DFT results

Formula, Space group, Case, Theory, Remark, Result
ThSi2-type YSi2, I41/amd, dilute Sc solute, DFT (r2SCAN), it replaces Y, enthalpy of solution at saturation 0.54 eV; misfit volume ΔV -5.6 Å³ per solute atom
Sn3PdSr, "I4mm, no. 107", isolated Si impurity, DFT (r2SCAN), it replaces Sn, enthalpy of solution at saturation 0.23 eV; misfit volume ΔV -13.9 Å³ per solute atom
VTi3N4, "Pm-3m, no. 221", isolated Al impurity, DFT (r2SCAN), it replaces V, enthalpy of solution at saturation 0.84 eV; misfit volume ΔV -1.2 Å³ per solute atom
A15-type V3Ge, -, isolated Te impurity, DFT (r2SCAN), it replaces Ge, enthalpy of solution at saturation 0.35 eV; misfit volume ΔV 5.4 Å³ per solute atom
HfMn6Sn6, P6/mmm, dilute Si solute, DFT (r2SCAN), it replaces Sn, enthalpy of solution at saturation 0.89 eV; misfit volume ΔV -13.7 Å³ per solute atom
orthorhombic molybdenum hemicarbide, -, dilute molybdenum-site strontium (Sr_Mo), DFT (r2SCAN), -, enthalpy of solution at saturation 3.80 eV; misfit volume ΔV 11.6 Å³ per solute atom
Bi8Se9, R-3m, dilute Zn solute, r²SCAN+rVV10, it replaces Bi, enthalpy of solution at saturation 0.51 eV; misfit volume ΔV -12.6 Å³ per solute atom
β-Al9Mn3Si, -, isolated Ru impurity, DFT (r2SCAN), it replaces Mn, enthalpy of solution at saturation 0.35 eV; misfit volume ΔV 3.4 Å³ per solute atom
Bi3Ni, "Pnma, no. 62", isolated Te impurity, r²SCAN+rVV10, it replaces Bi, enthalpy of solution at saturation 0.35 eV; misfit volume ΔV 0.8 Å³ per solute atom
Hf2Ga3, Fdd2, dilute In solute, DFT (r2SCAN), it replaces Ga, enthalpy of solution at saturation 0.51 eV; misfit volume ΔV 7.2 Å³ per solute atom
RuCo, "Pmma, no. 51", isolated Al impurity, DFT (r2SCAN), it replaces Ru, enthalpy of solution at saturation 0.32 eV; misfit volume ΔV 0.0 Å³ per solute atom
RuZr3O, "Cmcm, no. 63", isolated Co impurity, DFT (r2SCAN), it replaces Ru, enthalpy of solution at saturation -0.20 eV; misfit volume ΔV -3.2 Å³ per solute atom; magnetic moment of the solute atom 1.1 μ_B
β-dimolybdenum nitride, -, dilute nitrogen-site fluorine (F_N), DFT (r2SCAN), -, enthalpy of solution at saturation 3.12 eV; misfit volume ΔV 4.6 Å³ per solute atom
iridium(IV) oxide, "P42/mnm, no. 136", isolated Te impurity, DFT (r2SCAN), it replaces Ir, enthalpy of solution at saturation 1.32 eV; misfit volume ΔV 4.6 Å³ per solute atom
CuZrSiP, "P4/nmm, no. 129", dilute phosphorus-site boron (B_P), DFT (r2SCAN), -, enthalpy of solution at saturation 1.67 eV; misfit volume ΔV -7.5 Å³ per solute atom
antiperovskite SnSc3C, -, isolated Sb impurity, DFT (r2SCAN), it replaces Sn, enthalpy of solution at saturation -0.05 eV; misfit volume ΔV -0.8 Å³ per solute atom; strongest solute–vacancy binding energy among neighboring sites 0.23 eV
γ-titanium monoaluminide, -, isolated Ag impurity, DFT (r2SCAN), it replaces Al, enthalpy of solution at saturation 0.15 eV; misfit volume ΔV 3.4 Å³ per solute atom
AlPtCa, "Pnma, no. 62", isolated Mg impurity, DFT (r2SCAN), it replaces Al, enthalpy of solution at saturation 0.02 eV; misfit volume ΔV 5.2 Å³ per solute atom
α-moly disilicide, "I4/mmm, no. 139", isolated Ge impurity, DFT (r2SCAN), it replaces Si, enthalpy of solution at saturation 0.23 eV; misfit volume ΔV 2.5 Å³ per solute atom
A15 triniobium germanide, -, isolated P impurity, DFT (r2SCAN), it replaces Ge, enthalpy of solution at saturation 0.71 eV; misfit volume ΔV -3.8 Å³ per solute atom
Al2Nb3C, "P4132, no. 213", isolated Co impurity, DFT (r2SCAN), it replaces Al, enthalpy of solution at saturation 0.83 eV; misfit volume ΔV -3.1 Å³ per solute atom; magnetic moment of the solute atom 1.3 μ_B
L12 PtNi3, "Pm-3m, no. 221", isolated Co impurity, DFT (r2SCAN), it replaces Ni, enthalpy of solution at saturation -0.02 eV; misfit volume ΔV 0.4 Å³ per solute atom; magnetic moment of the solute atom 2.1 μ_B
Rh3Y7, "P63mc, no. 186", isolated Al impurity, DFT (r2SCAN), it replaces Y, enthalpy of solution at saturation 0.78 eV; misfit volume ΔV -15.1 Å³ per solute atom
FeSi-type cobalt monosilicide, -, isolated In impurity, DFT (r2SCAN), it replaces Si, enthalpy of solution at saturation 1.87 eV; misfit volume ΔV 9.9 Å³ per solute atom